Simulation summary

| Compound | Symmetry | Case | Functional | Remark | Result |
|---|---|---|---|---|---|
| WO<sub>2</sub>F on W(110) | - | - | optB88-vdW//rev-vdW-DF2 | the same calculation in rev-vdW-DF2 missed its lab check on binding energies | G<sub>ads</sub> (harmonic), 10 Pa, 200 °C -3.70 eV; G<sub>ads</sub> (harmonic), 10 Pa, 300 °C -3.40 eV; G<sub>ads</sub> (harmonic), 10 Pa, 400 °C -3.11 eV |
| gas-phase dissociative electron attachment e⁻ + Mo(vinyl)F5 → MoF5⁻ + C2H3 | - | - | ωB97M-V//ωB97X-D3(BJ) | not checked against measurements | E<sub>th</sub> (thermochemical, 0 K) -2.07 eV |
| Mo (110), bare | - | MoO2Cl2 adsorbed on a full inhibitor layer of butanoic acid (bound by nPrCOOH → C4H7O* + O* + ½ H2; 3.9 per nm²), 1.54 nm² cell | transition-state theory on rev-vdW-DF2//r2SCAN+rVV10 | not checked against measurements; it binds more strongly between the inhibitors; the inhibitors move aside, over an unknown barrier; with estimated vibrations | Arrhenius E<sub>des</sub> for intact molecular desorption at 400 °C 0.78 eV; log10 k<sub>des</sub> (k<sub>des</sub> in s⁻¹) for desorption of the intact molecule at 250 °C 10.6; log10 k<sub>des</sub> (k<sub>des</sub> in s⁻¹) for desorption of the intact molecule at 400 °C 12.3 |
| Si(111) with every top Si atom bearing a single Cl | - | etch step (*Si)3SiCl + HCl(g) → (*Si)2SiCl2 + *SiH (HCl breaking the Si-Si back bond), 1.15 nm² cell | RPBE//r2SCAN+rVV10 | r2SCAN+rVV10 missed its lab check on barriers; other bonds change too | barrier height measured from the adsorbed state 3.54 eV; relative energy of the transition state, with the separated reactants as zero 3.59 eV; barrier height for the reverse reaction 1.53 eV; E<sub>a</sub>,overall (largest rise from any state to a later one) 3.59 eV |
| F in place of one Cu atom in the top plane of the Cu(111) surface | - | F relaxes off the site | r2SCAN+rVV10 on rescaled rev-vdW-DF2 geometries | the same calculation in rev-vdW-DF2 missed its lab check on pure metals | E<sub>sub</sub> (F from HF(g) − ½H<sub>2</sub>(g), Cu to Cu(s)) 0.21 eV; impurity segregation energy, E(this site) − E(same site type 4.1 Å deep) -1.64 eV |
| TiN (B1) Σ3(110)/(114)[1-10] ATGB | - | - | r2SCAN | not checked against measurements | work of separation (W<sub>sep</sub>) 3.54 J m-2 |
| amorphous InGaZnO4 (cooled at 270 K/ps) | - | O atom (bonded to 1 In and 3 Zn; to 1 In, 1 Ga and 2 Zn without the defect; 2.25 Å from the defect) at an O vacancy (charge +2; the missing O was bonded to 1 In, 1 Ga and 2 Zn; nearest metals Zn at 1.6 Å, In at 2.3 Å, Zn at 2.3 Å, Ga at 2.7 Å and In at 3.4 Å) | LAK on r2SCAN geometries | such values missed their lab check; a learned potential made the glass | NQCC C_Q for ¹⁷O 1.93 MHz |
| alpha-quartz SiO2 | P3221 | P on Si's site next to a vacancy of Si, charge -3 | r2SCAN | - | Bader charge on a single O atom at 4.7 Å from the defect centre, the higher of 2 distinct values there -1.55 e; Bader partial charge q on one oxygen atom lying 4.9 Å from the defect center -1.59 e; Bader partial charge q on one oxygen atom lying 5.0 Å from the defect center -1.59 e; Bader partial charge q on one oxygen atom lying 5.4 Å from the defect center -1.59 e; Bader partial charge q on one silicon atom lying 5.9 Å from the defect center 3.18 e; Bader partial charge q on one oxygen atom lying 6.0 Å from the defect center -1.60 e |
| reaction of the HF<sub>2</sub>⁻ anion with SiHF<sub>2</sub>–GeH<sub>3</sub> (model compound for SiGe) that cleaves the Si–Ge linkage in water | - | 3 further explicit waters, etchant at 1 mol/L, associative path | r2SCAN-D4/SMD//B3LYP-D4 | this method missed its lab check; ωB97M-V's barriers for Ge and SiGe are far above those from measured etch rates | effective activation Gibbs energy at 25 °C (maximum rise above the lowest preceding minimum, reactants included) 32.0 kJ mol⁻¹; log10 of the Eyring rate constant per bond (s⁻¹) at 25 °C and 1 M etchant 7.2 |
| Si<sub>3</sub>N<sub>4</sub> with an amorphous structure | - | one He atom, at one cell's lowest site, centred 2.7 Å from the nearest atom of the undisturbed glass, closest contact He to N 2.71 Å, at rest | r2SCAN+rVV10 | a learned potential made the glass | Bader effective charge of helium -0.03 e; max. glass-atom displacement 0.01 Å; ΔE<sub>strain</sub> of the amorphous host 0.00 eV |
| amorphous indium zinc oxide with an atomic In:Zn ratio of 1:3 | - | Zn atom (neighbours O at 1.94, 1.97, 2.03 and 2.24 Å; nearest metal Zn at 2.75 Å; 2.28 Å from the defect) at an O vacancy (charge +1; the missing O was bonded to 2 In and 2 Zn; nearest metals In at 1.8 Å, Zn at 2.3 Å, In at 2.6 Å, Zn at 3.2 Å and Zn at 3.3 Å) | HSE06 on r2SCAN geometries | a learned potential made the glass; it may ionize in a larger cell; this form is never the stable one in HSE06 | s-like net spin within the atom's PAW radius 0.004 electrons; on-site p spin magnetisation within the PAW radius 0.005 electrons; d-projected spin population within the atomic PAW sphere 0.004 electrons |
| Σ3 (111)[1-10] symmetric tilt grain boundary in CsCl-type IrAl with interstitial F | - | one solute atom per 0.62 nm² | RPBE | not checked against measurements | lowest segregation energy relative to an interstitial site in bulk IrAl (negative = favored) -2.79 eV |
| the aqueous cleavage of the B-F bond of [B(OH)3-F]⁻ by water (helped by HF) | - | 3 further explicit waters, etchant at 1 mol/L, dissociative path | B3LYP-D4/C-PCM | this method missed its lab check | Gibbs free energy at 25 °C of the upper point relative to the lower point (points taken from the ωB97M-V barrier) 28.9 kJ mol⁻¹ |
| gaseous MgI2 | - | - | PBE0-D3(BJ) | - | dipole moment of the molecule, μ 0.00 D; highest occupied molecular orbital (HOMO) energy -7.78 eV; calculated HOMO-LUMO separation 5.86 eV; zero-point vibrational energy 4.6 kJ mol⁻¹; standard molar entropy S°_m(298 K) 306 J/(mol K); harmonic wavenumber of the strongest infrared band 462 cm⁻¹ |
| the gas-phase dissociative ionization e⁻ + Ru(Me-amd)(CO)2 → Ru(CO)2 + Me-amd⁺ (rearranged) + 2 e⁻ | - | Me-amd: N,N'-dimethylacetamidinato | B2GP-PLYP-D3(BJ)//ωB97X-D3(BJ) | not checked against measurements | E<sub>th</sub> (thermochemical, 0 K) 12.12 eV |
| [Bi(H<sub>2</sub>O<sub>2</sub>)(OH)(H<sub>2</sub>O)<sub>4</sub>]²⁺ in aqueous solution | - | distorted pentagonal pyramidal, singlet, ligand bound by 1 OH, protonated at O and coordinated O; ligand, in any protonation state: peroxide | B3LYP-D4/C-PCM with no outer waters | - | bond length from Bi to the ligand's OH 2.656 Å; Bi–OH bond length 2.125 Å; min. Bi–water bond length 2.447 Å; largest Bi–O<sub>w</sub> bond distance 2.511 Å |
| clean (110) surface of GaAs | - | Cl atom (in ClMoO2; bonded to Mo) of the adsorbed product of the step MoO2Cl2 → MoO2Cl* + Cl*, coverage 0.74 per nm² | HSE06 ΔSCF on r2SCAN+rVV10 geometries | its lab check passed, but had no case like this; the product may have lower forms; less sure, as electrons probably drifted into a level that the hole pulls down | Cl 2p3/2 BE (vs. E<sub>vac</sub> of the adsorbate-free surface, one-point calibration to experiment) 204.37 eV |
| cleavage of the SiH<sub>3</sub>–SH bond in gas-phase SiH<sub>3</sub>(SH) | - | - | CCSD(T)//ωB97X-D3(BJ) | not checked against measurements | ΔE<sub>diss</sub>(0 K) 3.69 eV |
| monoclinic hafnium oxide | #14 | (Mg<sub>Hf</sub>–N<sub>O</sub>) defect complex, charge +2, spin 1/2, on the O site with 3 Hf at a mean 2.08 Å, about C1 symmetry, nucleus: Mg with 4 O at 1.93 to 2.02 Å and 1 N at 2.03 Å, part of the defect, 2.03 Å from the atom with the most spin | HSE06 | - | e²qQ/h for ²⁵Mg 13.8 MHz; asymmetry parameter η 0.51; site spin magnetisation (Voronoi-cell integration) 0.024 electrons; spin-up minus spin-down s occupation in the atom's PAW sphere 0.005 electrons; spin-up minus spin-down p occupation in the atom's PAW sphere 0.006 electrons; d-orbital spin population in the atom's PAW sphere 0.003 electrons |
| aqueous cleavage of the Si-O bond of Si(OH)3-OC2H5 (a cluster model of deposited SiO2) by acid hydrolysis with H3O⁺ | - | 3 further explicit waters, etchant at 1 mol/L, associative path | B3LYP-D4/C-PCM | this method missed its lab check; probably too high, as the hydronium must stay beside the bond | Gibbs free energy at 25 °C of the upper point relative to the lower point (points taken from the ωB97M-V barrier) 75.2 kJ mol⁻¹ |
| CuAu-type In<sub>0.5</sub>Ga<sub>0.5</sub>As | - | (V<sub>As</sub>–V<sub>Ga</sub>) defect complex, an ordered alloy, in its lowest form at each charge | HSE06 | a charge isn't stable at this strain; not checked against measurements | formation enthalpy change ΔH<sub>f</sub> of the defect (q = -2, E<sub>F</sub> = E<sub>VBM</sub>) at +1.5% hydrostatic volumetric strain 150 meV; formation enthalpy change of the defect in charge state -2 with +2% equibiaxial strain in the (001) plane, Fermi energy at the valence-band edge 272 meV |
| CHCHCHCHCC* → CCHCHCHCC* + H* on the Si-terminated tetragonal WSi<sub>2</sub>(112) surface | - | - | harmonic transition-state theory on rev-vdW-DF2 | this method missed its lab check on barriers; the surface itself rearranges | decadic logarithm of the forward rate coefficient in s⁻¹ at 200 °C 1.9; decadic logarithm of the forward rate coefficient in s⁻¹ at 300 °C 3.9; decadic logarithm of the forward rate coefficient in s⁻¹ at 400 °C 5.3; log10 k<sub>b</sub> (s⁻¹ per site, unit coverages) at 300 °C 2.2 |
| orthorhombic Lu-Ni-Al compound LuNiAl<sub>2</sub> | #63 | r2SCAN structure, axes a < c < b | r2SCAN with spin–orbit coupling + Boltzmann transport with a constant mean free path | not checked against measurements | transverse Lorentz-force magnetoresistance Δρ/ρ (mean over three axes, B × MFP = 100 T nm) 1.3 %; transverse Lorentz-force magnetoresistance Δρ/ρ (mean over three axes, B × MFP = 1000 T nm) 33 %; ordinary (orbital) longitudinal magnetoresistance averaged over three axes at a field–mean-free-path product of 100 T nm 0.36 %; ordinary (orbital) longitudinal magnetoresistance averaged over three axes at a field–mean-free-path product of 1000 T nm 8.6 % |
| the gas-phase dissociative electron attachment e⁻ + GaF2(NH2) → GaF2 + NH2⁻ | - | - | PBE0-D3(BJ)//ωB97X-D3(BJ) | not checked against measurements | E<sub>th</sub> (thermochemical, 0 K) 3.04 eV |